* hexagonal FeBaO$_{3}$, Mn substitutional on Fe (site 2 of 2), 1 in 6: HSE06 density of states within about 0.4 eV of the Fermi level 0.099 states/eV per atom, spin polarisation near the Fermi level 93.73 %, net spin moment of the cell 23 μB, largest spin moment on one atom 4.074 μB
* PdScLa$_{2}$O$_{6}$ in C2/m, no. 12, neutral vacancy on the O sublattice (3-fold site), 30-atom cell: PBEsol (remark: doubtful: the average over energy may be far from the value at the Fermi level itself, and can even change the other way) density of states within about 0.4 eV of the Fermi level 0.179 states/eV per atom
* SnCoHf in P$\bar{6}$2c, no. 190: HSE06 density of states within about 0.4 eV of the Fermi level 0.271 states/eV per atom
* Hf$_{4}$S$_{5}$Te$_{3}$ in Pm, no. 6, neutral vacancy on the S sublattice (site 1 of 5), 24-atom cell: rVV10 density of states within about 0.4 eV of the Fermi level 0.342 states/eV per atom
* Ti$_{2}$Ge in P4/nmm, no. 129, Hf substitutional on Ti (5-fold site), 1 in 16: AM05 density of states within about 0.4 eV of the Fermi level 0.867 states/eV per atom
* Ti$_{2}$Ba$_{2}$O$_{5}$ in P4/mmm, no. 123: r2SCAN+SOC density of states within about 0.4 eV of the Fermi level 0.372 states/eV per atom
* Mg14NiSn in Amm2, neutral Mg vacancy (site 1 of 7), 32-atom cell: HSE06 density of states within about 0.4 eV of the Fermi level 0.336 states/eV per atom
* Al$_{2}$ZnY$_{3}$ in P4/mmm, no. 123, Ga substitutional on Al, 1 in 8: PBEsol density of states within about 0.4 eV of the Fermi level 0.594 states/eV per atom
* T′-lanthanum cuprate, Br substitutional on O (4-fold site), 25% Br: WC density of states within about 0.4 eV of the Fermi level 0.020 states/eV per atom
* B$_{6}$C in R$\bar{3}$m, no. 166: AM05 density of states within about 0.4 eV of the Fermi level 0.165 states/eV per atom
* SnGaMg$_{14}$ in P4/mmm, no. 123, neutral Ga-on-Mg antisite defect (site 4 of 5), 32-atom cell: r2SCAN density of states within about 0.4 eV of the Fermi level 0.391 states/eV per atom
* monoclinic ZrCrTa2C4 in C2/m: HSE06 density of states within about 0.4 eV of the Fermi level 0.157 states/eV per atom, spin polarisation near the Fermi level -28.71 %, largest spin moment on one atom 2.612 μB
* Sc2ZnGa in P4/mmm: HSE06 density of states within about 0.4 eV of the Fermi level 0.464 states/eV per atom
* Cu$_{8}$Y$_{3}$Mg in Cm, no. 8, Au substitutional on Cu (site 3 of 4), 1 in 24: HSE06 density of states within about 0.4 eV of the Fermi level 0.470 states/eV per atom
* YRh3B2 in P6/mmm, N substituting for B, 1 in 12: vdW-DF density of states within about 0.4 eV of the Fermi level 0.389 states/eV per atom
* LaFeSi2 in P21/m, neutral Fe-on-Si antisite (3-fold site), 32-atom cell: r2SCAN (remark: doubtful: the cells may be in different spin or electronic states, so their differences needn't come from the stated change) density of states within about 0.4 eV of the Fermi level 0.562 states/eV per atom, spin polarisation near the Fermi level -17.35 %, net spin moment of the cell 8.024 μB
* Y2ZnAl in Amm2: r2SCAN+SOC density of states within about 0.4 eV of the Fermi level 0.882 states/eV per atom
* Ag$_{3}$Pt$_{2}$La in P6/mmm, no. 191, neutral vacancy on the La sublattice, 36-atom cell: PBEsol density of states within about 0.4 eV of the Fermi level 0.342 states/eV per atom
* GaGeSb in P$\bar{3}$m1, no. 164, Si substitutional on Ge, 1 in 8: vdW-DF2 density of states within about 0.4 eV of the Fermi level 0.183 states/eV per atom
* Ti$_{2}$ZrScP$_{2}$ in I4mm, no. 107, neutral vacancy on the Ti sublattice, 30-atom cell: PBEsol density of states within about 0.4 eV of the Fermi level 0.746 states/eV per atom
* MgSr$_{3}$P in Pm$\bar{3}$m, no. 221, neutral Mg-on-Sr antisite defect, 40-atom cell: HSE06 density of states within about 0.4 eV of the Fermi level 0.684 states/eV per atom
* Os2O2Br3Cl in C2: TM (remark: doubtful) density of states within about 0.4 eV of the Fermi level 0.266 states/eV per atom
* AuBa$_{2}$Sb in P4/mmm, no. 123, Sr substitutional on Ba, 25% Sr: r2SCAN density of states within about 0.4 eV of the Fermi level 0.329 states/eV per atom
* InGaAlTe4 in I-4: LDA density of states within about 0.4 eV of the Fermi level 0.251 states/eV per atom